Formula  Symmetry  Method  Real dielectric function ε1(633 nm)  Imaginary part of the dielectric function at 633 nm
Rb2AgPbF6  Fm-3m  DFT (r2SCAN)  0.14  0.14
Ba2RhTiO6  Fm-3m  DFT (r2SCAN)  7.4  2.4
SnCuPd₂  Pmmn, No. 59  DFT (r2SCAN)  -4.1  8.4
In₇Rh₄Y₃  C2/m, No. 12  DFT (r2SCAN)  -6.3  19
Ga₄Ti₂Er  I4/mmm, No. 139  DFT (r2SCAN)  4.5  22
Ir₂Eu₂GeC  Immm, No. 71  DFT (r2SCAN)  -2.7  9.2
ZrTa4Mo5  P4/mmm  DFT (r2SCAN)  -3.1  16
ZnAg₃Ca₂  Cm, No. 8  DFT (r2SCAN)  -14  14
Ag₂Mg₉Ba  I4₁/amd, No. 141  DFT (r2SCAN)  -16  19
Sn₂PtSc₂  C2/m, No. 12  DFT (r2SCAN)  4.1  19
CoTa  Pnma, No. 62  DFT (r2SCAN)  9.5  30
Sn₄Pd₈Sc₃Y  R-3m, No. 166  DFT (r2SCAN)  -4.5  12